Computed values

La3 O4 Zn1 (space group P$\bar{4}$3m) by r²SCAN (remark: doubtful: the cell and its end members may not have kept one structure) -> energy of mixing from ZnO and LaO in the F-43m structure -124.5 meV/atom